First-principles data

When solid C16H48SeSi8 (SMILES C[Si](C)(C)[Si]1([Si](C)(C)C)[Se][Si]([Si](C)(C)C)([Si](C)(C)C)[Si](C)(C)[Si]1(C)C) (molecular solid, P2/c, 2 f.u. per primitive cell) is calculated with PBE0-D4//rev-vdW-DF2 (remark: the same calculation in rev-vdW-DF2 missed its lab check on differences between like compounds), the electronic sublimation energy (no vibrational corrections) is 120.2 kJ mol⁻¹, the Δ_subH at 298 K (approximated by static Δ_subE − 2RT) is 115.3 kJ mol⁻¹ and the D4 dispersion correction to the static sublimation energy is 145.7 kJ mol⁻¹.
When solid Ti(C9H20N3)2Cl2 (C9H20N3 has SMILES CCN=C([N-]C(C)(C)C)N(C)C) (molecular crystal, P21/c, Z = 4 per primitive cell, hypothetical packing taken from the Zr analogue, ordered model of a disordered structure) is calculated with rev-vdW-DF2 (remark: this method missed its lab check on differences between like compounds; this functional's sublimation energies depend on the pseudopotentials), the electronic sublimation energy (no vibrational corrections) is 163.4 kJ mol⁻¹, the Δ_subH at 298 K (approximated by static Δ_subE − 2RT) is 158.4 kJ mol⁻¹, the intermolecular cohesive energy (molecules fixed in their crystal conformation) is 173.8 kJ mol⁻¹ and the conformational energy change from the in-crystal to the relaxed gas-phase geometry is -10.4 kJ mol⁻¹.
When the sublimation Ga2(CH2SiMe3)4(OSiMe3)2(s) → Ga2(CH2SiMe3)4(OSiMe3)2(g) (CH2SiMe3 has SMILES C[Si](C)(C)[CH2-]) (molecular solid in P1̄, primitive cell of 2 formula units, assumed to pack like the corresponding indium compound) is calculated with PBE0-D4//rev-vdW-DF2 (remark: the same calculation in rev-vdW-DF2 missed its lab check on differences between like compounds), the electronic sublimation energy (no vibrational corrections) is 141.1 kJ mol⁻¹, the Δ_subH at 298 K (approximated by static Δ_subE − 2RT) is 136.2 kJ mol⁻¹ and the D4 dispersion correction to the static sublimation energy is 167.3 kJ mol⁻¹.
We ran r²SCAN+rVV10//rev-vdW-DF2 on solid Cr(C11H11)2 (C11H11 has SMILES Cc1ccc(C)[c-]2cccc12) (molecular crystal, space group Cc, 4 formula units per primitive cell) (remark: the same calculation in rev-vdW-DF2 missed its lab check on differences between like compounds) and found that its electronic sublimation energy (no vibrational corrections) is 130.9 kJ mol⁻¹ and its Δ_subH at 298 K (approximated by static Δ_subE − 2RT) is 126.0 kJ mol⁻¹.
When solid Y(C15H26NSi)(C4H14NSi2)2 (C15H26NSi has SMILES Cc1c(C)c(C)[c-]([Si](C)(C)N2CCCC2)c1C, C4H14NSi2 has SMILES C[SiH](C)[N-][SiH](C)C) (molecular solid, P21/c, 4 f.u. per primitive cell) is calculated with rev-vdW-DF2 (remark: this method missed its lab check on differences between like compounds; this functional's sublimation energies depend on the pseudopotentials), the electronic sublimation energy (no vibrational corrections) is 167.8 kJ mol⁻¹, the Δ_subH at 298 K (approximated by static Δ_subE − 2RT) is 162.8 kJ mol⁻¹, the intermolecular cohesive energy (molecules fixed in their crystal conformation) is 178.7 kJ mol⁻¹ and the conformational energy change from the in-crystal to the relaxed gas-phase geometry is -10.9 kJ mol⁻¹.
We ran PBE0-D4//rev-vdW-DF2 on solid Fe(C11H11ClSi) (C11H11ClSi has SMILES C[Si](Cl)(c1ccc[cH-]1)c1ccc[cH-]1) (molecular crystal, space group No. 9 (Cc), 2 formula units per primitive cell) (remark: the same calculation in rev-vdW-DF2 missed its lab check on differences between like compounds) and found that its electronic sublimation energy (no vibrational corrections) is 91.3 kJ mol⁻¹, its solid-to-gas enthalpy change at 298 K is 86.4 kJ mol⁻¹ and its D4 dispersion correction to the static sublimation energy is 93.9 kJ mol⁻¹.
When the sublimation of Mn₂(C₈H₂₀O₄Sb)₄ (molecular crystal, sp. gr. P1̄, Z(primitive) = 1) is calculated with rev-vdW-DF2 (remark: this method missed its lab check on differences between like compounds; this functional's sublimation energies depend on the pseudopotentials), the electronic sublimation energy (no vibrational corrections) is 260.4 kJ mol⁻¹, the Δ_subH at 298 K (approximated by static Δ_subE − 2RT) is 255.4 kJ mol⁻¹, the intermolecular cohesive energy (molecules fixed in their crystal conformation) is 266.6 kJ mol⁻¹ and the conformational energy change from the in-crystal to the relaxed gas-phase geometry is -6.3 kJ mol⁻¹.
We ran r²SCAN+rVV10//rev-vdW-DF2 on solid Co(tmeda)(C3H9SSi)2 (C3H9SSi has SMILES C[Si](C)(C)[S-]) (molecular solid, C2/c, 6 f.u. per primitive cell) (remark: the same calculation in rev-vdW-DF2 missed its lab check on differences between like compounds) and found that its electronic sublimation energy (no vibrational corrections) is 143.1 kJ mol⁻¹ and its Δ_subH at 298 K (approximated by static Δ_subE − 2RT) is 138.1 kJ mol⁻¹.
When the sublimation 1/2 Zr2(C7H17N2O)2(OiPr)6(s) → ZrC16H38N2O4(g) (C7H17N2O has SMILES CN(C)CC([O-])CN(C)C) (molecular crystal, space group C2/c, 4 formula units per primitive cell, an ordered model of a disordered crystal) is calculated with r²SCAN-D4//rev-vdW-DF2 (remark: the same calculation in rev-vdW-DF2 missed its lab check on differences between like compounds), the electronic sublimation energy (no vibrational corrections) is 161.8 kJ mol⁻¹ and the Δ_subH at 298 K (approximated by static Δ_subE − 2RT) is 156.8 kJ mol⁻¹.
We ran PBE0-D4//rev-vdW-DF2 on solid Al(C13H25N2)(C4H9)2 (C13H25N2 has SMILES CC(=CC(C)=NC(C)(C)C)[N-]C(C)(C)C, C4H9 has SMILES [CH2-]C(C)C) (molecular crystal, space group P21/c, 4 formula units per primitive cell) (remark: the same calculation in rev-vdW-DF2 missed its lab check on differences between like compounds) and found that its electronic sublimation energy (no vibrational corrections) is 108.7 kJ mol⁻¹, its Δ_subH at 298 K (approximated by static Δ_subE − 2RT) is 103.7 kJ mol⁻¹ and its D4 dispersion correction to the static sublimation energy is 128.9 kJ mol⁻¹.
When the sublimation of BeCl₂ (framework structure (I41/acd), 16 formula units in the primitive cell) is calculated with PBE0-D4//rev-vdW-DF2 (remark: the same calculation in rev-vdW-DF2 missed its lab check on differences between like compounds), the electronic sublimation energy (no vibrational corrections) is 142.0 kJ mol⁻¹, the solid-to-gas enthalpy change at 298 K is 139.0 kJ mol⁻¹ and the D4 dispersion correction to the static sublimation energy is 42.0 kJ mol⁻¹.
We ran r²SCAN+rVV10//rev-vdW-DF2 on solid Fe(C7H8BO2)(C5H5) (C7H8BO2 has SMILES c1cc[c-](B2OCCO2)c1) (molecular solid, space group P212121, 4 formula units in the primitive cell) (remark: the same calculation in rev-vdW-DF2 missed its lab check on differences between like compounds) and found that its electronic sublimation energy (no vibrational corrections) is 119.7 kJ mol⁻¹ and its solid-to-gas enthalpy change at 298 K is 113.5 kJ mol⁻¹.
When solid Al(C13H25N2)(Me)2 (C13H25N2 has SMILES CC(=CC(C)=NC(C)(C)C)[N-]C(C)(C)C) (molecular crystal, space group Fdd2, 2 formula units per primitive cell) is calculated with r²SCAN-D4//rev-vdW-DF2 (remark: the same calculation in rev-vdW-DF2 missed its lab check on differences between like compounds), the electronic sublimation energy (no vibrational corrections) is 103.8 kJ mol⁻¹, the Δ_subH at 298 K (approximated by static Δ_subE − 2RT) is 98.8 kJ mol⁻¹ and the D4 dispersion correction to the static sublimation energy is 68.2 kJ mol⁻¹.
When the sublimation 1/2 Ga2(tBu)4(CH5N2)2(s) → GaC9H23N2(g) (CH5N2 has SMILES C[N-]N) (molecular crystal, P21/c, Z = 2 per primitive cell, hypothetical packing taken from the Al analogue, ordered model of a disordered structure) is calculated with r²SCAN-D4//rev-vdW-DF2 (remark: the same calculation in rev-vdW-DF2 missed its lab check on differences between like compounds), the electronic sublimation energy (no vibrational corrections) is 147.2 kJ mol⁻¹ and the solid-to-gas enthalpy change at 298 K is 143.4 kJ mol⁻¹.